First-principles data

Q: What does GGA-PBEsol give for Nb4GaSb2 in I4/mcm?
A: The frequency of the lowest Γ-point optical mode (negative values denote imaginary frequencies) is 79.90 cm-1.

Task: estimate the GGA-PBEsol result for Sc2Ba2Sb2P in I4/mmm.
Answer: frequency of the lowest Γ-point optical mode (negative values denote imaginary frequencies) 56.78 cm-1

Q: What does MACE-MPA-0 (machine-learned potential) give for CuMgBaAs2 in I-4m2?
A: The frequency of the lowest Γ-point optical mode (negative values denote imaginary frequencies) is 61.31 cm-1.

Q: What does SevenNet-l3i5 (machine-learned potential) give for RuMnBaP2 in I-4m2?
A: The frequency of the lowest Γ-point optical mode (negative values denote imaginary frequencies) is 77.30 cm-1.

Task: estimate the GGA-PBEsol result for Hf2GaN in R-3m.
Answer: frequency of the lowest Γ-point optical mode (negative values denote imaginary frequencies) 103.6 cm-1

Task: estimate the vdW-DF2 result for AuZn2Ga in P4/mmm (remark: doubtful: it relaxed to a cell whose proportions differ from the given one's by over 8%).
Answer: frequency of the lowest Γ-point optical mode (negative values denote imaginary frequencies) -34.11 cm-1

Task: estimate the GGA-PBEsol result for Au2Ga5 in C2/c.
Answer: frequency of the lowest Γ-point optical mode (negative values denote imaginary frequencies) -34.76 cm-1

Task: estimate the GGA-PBEsol result for CaMn2NP in Cmcm.
Answer: frequency of the lowest Γ-point optical mode (negative values denote imaginary frequencies) 168.0 cm-1

Q: What does GGA-PBEsol give for SnAuScS2Se in Cmcm?
A: The frequency of the lowest Γ-point optical mode (negative values denote imaginary frequencies) is -28.73 cm-1.

Q: What does r²SCAN give for CuGd3O6 in P-1?
A: The frequency of the lowest Γ-point optical mode (negative values denote imaginary frequencies) is 73.04 cm-1.

Q: What does GGA-PBEsol give for AlLa6Te2 in P-62m?
A: The frequency of the lowest Γ-point optical mode (negative values denote imaginary frequencies) is -28.93 cm-1.

Q: What does Stillinger-Weber (force field) give for ordered Cd0.4Zn0.6Se0.4Te0.6 in Cm?
A: The frequency of the lowest Γ-point optical mode (negative values denote imaginary frequencies) is 68.12 cm-1.